| Formula | Space group | System | Functional | Remark | Highest zone-center phonon frequency [cm⁻¹] |
|---|---|---|---|---|---|
| rhombohedral SrZnO2 | R-3m, no. 166 | under an applied pressure of 3 GPa | HSE06 | without LO-TO splitting | 787 |
| tetragonal MgZn4SSe4 | I-4m2, no. 119 | +2% uniaxial deformation along [001] | HSE06 | without LO-TO splitting | 346 |
| cubic Ni4SnSiO8 | F-43m, no. 216 | - | SevenNet-l3i5 (machine-learned potential) | without LO-TO splitting | 771 |
| trigonal TiP2O6F2 | P-3m1, no. 164 | - | rVV10 | without LO-TO splitting | 1110 |
| Pb2HfOS3 | Immm | - | HSE06 | without LO-TO splitting | 487 |
| tetragonal ordered Cd0.4Zn0.6Te | I-4m2, no. 119 | applied [100]–[001] shear of +2.4% | PBEsol | without LO-TO splitting | 190 |
| orthorhombic In4AlP3Sb2 | Imm2, no. 44 | under an applied pressure of 2 GPa | SevenNet-0 (machine-learned potential) | without LO-TO splitting | 361 |
| hexagonal LuCuSi | P63/mmc, no. 194 | - | r²SCAN | without LO-TO splitting | 352 |
| rhombohedral Nb2Ti3Mn | R-3m, no. 166 | - | SevenNet-l3i5 (machine-learned potential) | doubtful: it relaxed to a cell whose proportions differ from the given one's by over 8%; without LO-TO splitting | 315 |
| Mg5SSe4 | R3m | - | r²SCAN | without LO-TO splitting | 377 |
| tetragonal ZrCuIn2 | P4/mmm, no. 123 | cell parameters taken from ZrAgIn2 | MACE-MPA-0 (machine-learned potential) | without LO-TO splitting | 163 |
| trigonal MgZn5S4Se2 | P3m1, no. 156 | (0001) biaxial strain, ε = +1% | PBEsol | without LO-TO splitting | 382 |